Crystal, Symmetry, System, Functional, Remark, Result
monoclinic HfO2, P21/c, "Ta(i) center, μ_tot(q = +3) = 0 μB, μ_tot(q = +2) = 1 μB", HISS, the spin is unsure; a lower electronic state was found; such values missed their lab check, vertical emission energy if radiative (electron capture at charge +3) 1.54 eV; vertical photoionization energy (electron release from charge +2) 3.56 eV
(101)-oriented alpha-cristobalite SiO2 with 4.9 Q3 Si-OH surface sites per nm², -, "band of the Si-O stretch of O bonded to Hf and Si (one mode per cell) at the reacting site after the step O-H* + Hf(NEtMe)4 → O-Hf(NEtMe)3* + HNEtMe, 1.6 nm² surface cell", r2SCAN+rVV10, such values missed their lab check in r2SCAN+rVV10; the product may have lower forms, harmonic wavenumber 1066 cm-1
amorphous InGaZnO4 (cooled at 3 K/ps), -, "O atom (bonded to 1 In, 1 Ga and 2 Zn; 2.75 Å from the defect) at an O vacancy holding one H (charge +1; as H on metal; the missing O was bonded to 1 In, 1 Ga and 2 Zn; nearest metals Zn at 1.8 Å, In at 2.2 Å, Zn at 2.3 Å, Zn at 3.0 Å and Ga at 3.1 Å)", LAK on r2SCAN geometries, such values missed their lab check; a learned potential made the glass, quadrupole coupling C_Q of ¹⁷O -1.91 MHz
surface reaction HCOOH(ads) + O(ads) → HCOO(ads) + OH(ads) on Ru(10-15), -, -, RPBE//rev-vdW-DF2, "the barrier may be too low, as DFT didn't follow the whole path", activation barrier from the separately adsorbed reactants 0.40 eV
Si, -, "C(i) center, charge state +1, 1 unpaired electron, free-carrier scattering neglected, defect concentration 1 × 10²⁰ cm⁻³", PBEsol (partly with r2SCAN force constants) + T-matrix and Boltzmann transport, "the same calculation in r2SCAN missed its lab check on dopants that give free carriers; leaves out scattering by the defect's spin or reorientation; from a small supercell, whose images affect the defect strongly", lattice thermal conductivity at 300 K (free paths limited by boundaries to 20 nm) 11.5 W/(m K); lattice thermal conductivity at 300 K (free paths limited by boundaries to 100 nm) 20.6 W/(m K); lattice thermal conductivity at 300 K (free paths limited by boundaries to 1000 nm) 30.5 W/(m K)
bare Cu(111), -, "reaction [C2H5O]* + HfCp(NMe2)3 → NMe2* + [C2H5O]Hf(C5H5)(NMe2)2 (HfCp(NMe2)3 = (cyclopentadienyl)tris(dimethylamido)hafnium) at a full inhibitor layer of ethanol (bound by EtOH → C2H5O* + ½ H2; 4.7 per nm²), less one molecule per cell,, 1.48 nm² cell, gas at 10 Pa", transition-state theory on rev-vdW-DF2//r2SCAN+rVV10, "not checked against measurements; from a constrained structure, not a true saddle; with estimated vibrations", "log10 of the net rate per site in s⁻¹, ignoring competing reactions (150 °C) -2.7; log10 of the net rate per site in s⁻¹, ignoring competing reactions (250 °C) -2.7; log10 of the net rate per site in s⁻¹, ignoring competing reactions (350 °C) -2.7"
gaseous (cyclopentadienyl)tris(dimethylamido)titanium (TiCp(NMe2)3), -, "N atom (bonded to 2 C and Ti; one of 3 alike), molecule in vacuo", r2SCAN+rVV10, -, shortest bond length N-C 1.44 Å; longest bond length N-C 1.45 Å; bond length N-Ti 1.93 Å
isolated slab with 8 metal-atom layers built from bulk P21/c ZrO2 in the (110) orientation, -, H2O uptake: 4 per 39 Å² per face, r2SCAN+rVV10, the same calculation in HSE06 missed its lab check; some molecules are loosely bound and turn easily; sensitive to the arrangement of H; the k-mesh can miss a band edge, "ionisation energy (from the bulk band edge, mean of both faces) 6.80 eV"
the gas-phase reaction MoCp2 + Si(NH2)4 → MoH(NHSi(NH2)3)Cp2, -, second reactant: a molecular model of an amino group; surface modeled: silicon nitride, ωB97X-D3(BJ), -, "activation entropy at 298 K and 1 bar (from separated reactants, triplet path) -152.7 J/(mol K); zero-point contribution to the activation enthalpy (from separated reactants, triplet path) -7.1 kJ/mol"
gaseous WH2Cl3⁻, -, "triplet, anion of: trichlorodihydridotungsten", ωB97X-D3(BJ), -, lowest Hirshfeld spin population on one H atom 0.02; highest Hirshfeld spin population on one H atom 0.03; Hirshfeld spin population on each Cl atom 0.10
amorphous Al2O3 film surface with an areal OH density of 7.2/nm², -, "Si2H6 adsorbed, 1.11 nm² surface unit cell, gas-phase pressure of 10 Pa", transition-state theory on rev-vdW-DF2//r2SCAN+rVV10, not checked against measurements; includes a surface proton's move; one patch of a glass that a learned potential made; the slab has a lower form, "log10 of the equilibrium fractional coverage by the intact molecule, ignoring reactions (250 °C) -7.3"
the reaction NH3* + O* → NH2* + OH* on Rh(111), -, -, rev-vdW-DF2, -, N-H distance in the transition state (breaking bond) 2.11 Å; H-O distance in the transition state (forming bond) 0.99 Å; magnitude of the transition state's imaginary frequency (rigid slab) 164 cm-1; net Bader charge on the adsorbate in the transition state -0.68 e; zero-point correction to the forward barrier -0.08 eV
gaseous W(OMe), -, name: methoxotungsten, r2SCAN-D4//ωB97X-D3(BJ), a ground state's spin is unsure, electronic energy of the sextet relative to the quartet -0.33 eV
CoSi2, Fm-3m, "unsupported (111) film with a thickness of 3.07 nm, made, 30 atomic layers, Si termination top and bottom, bulk-truncated d12(Si–Co) = 0.77 Å, ordered F adatoms (8.2 nm⁻²) on the top face only, 300 K, I ∥ [10-1], site-projected within atomic spheres", DFT-r2SCAN, -, "share of the ballistic conductance (layer 30 from the top, Si) 2.0 %"
"In-Ga-Zn oxide (amorphous, 4:1:1 metal atomic ratio)", -, "In atom (bonded to 5 O at 2.02 to 2.25 Å), quenched, defect-free, sample ID 2", HSE06 on r2SCAN geometries, "such values missed their lab check, which had only other elements; a learned potential made the glass", quadrupole coupling C_Q of ¹¹⁵In -212 MHz
"NH2/NH-terminated amorphous Si3N4 (4.3 NH2/nm², 4.3 NH/nm²)", -, "MoCl5 adsorbed on a full inhibitor layer of butanoic acid (bound by nPrCOOH + NH2* → C4H7O2* + NH3; 4.3 per nm²), 1.16 nm² surface unit cell, gas-phase pressure of 10 Pa", transition-state theory on rev-vdW-DF2//r2SCAN+rVV10, not checked against measurements; its electronic state is in doubt; one patch of a glass that a learned potential made; the slab has a lower form; with estimated vibrations, "log10 of the equilibrium fractional coverage by the intact molecule, ignoring reactions (400 °C) -9.1"